DFT results

r2SCAN+rVV10 gives C<sub>16</sub>H<sub>28</sub>N<sub>2</sub>NiO<sub>10</sub>S<sub>4</sub> in #2 an electron effective mass m<sub>e</sub>* at 9° from a of 0.66 m0 and a m<sub>e</sub>* at 19° from the (010) plane normal of 2.6 m0.

r2SCAN+rVV10 gives SrCaSn2Br8 in P2/m an electron effective mass m<sub>e</sub>* along the b direction of 0.29 m0, an electron effective mass at 7° from the c axis of 0.97 m0 and an effective mass of electrons at an angle of 7° to the normal of the (100) plane of 9.7 m0.

r2SCAN+U predicts that NiCu<sub>2</sub>YSr<sub>2</sub>O<sub>7</sub> in #46 has an electron effective mass m<sub>e</sub>* along the b direction of 0.70 m0, an electron effective mass m<sub>e</sub>* along the c direction of 0.71 m0 and an electron effective mass along a of 11 m0.

r2SCAN gives Sn4OF6 in P212121 an electron effective mass along a of 1.4 m0, an electron effective mass m<sub>e</sub>* along the b direction of 1.6 m0 and an electron effective mass m<sub>e</sub>* along the c direction of 5.6 m0.

r2SCAN+U gives MgFe<sub>2</sub>O<sub>9</sub>P<sub>2</sub> in #62 an electron effective mass m<sub>e</sub>* along the b direction of 1.3 m0.

r2SCAN+rVV10 gives TlLa2AgS4 in Cmcm an electron effective mass along a of 0.46 m0 and an electron effective mass m<sub>e</sub>* along the b direction of 1.1 m0.

r2SCAN predicts that CoMgCsH<sub>6</sub> in #149 has a m<sub>e</sub>* (∥ ab) of 1.1 m0 and an electron effective mass m<sub>e</sub>* along the c direction of 1.3 m0.

r2SCAN+rVV10 predicts that CdCuTl<sub>2</sub>Cl<sub>6</sub> in #87 has a m<sub>e</sub>* (∥ ab) of 2.9 m0 and an electron effective mass m<sub>e</sub>* along the c direction of 16 m0.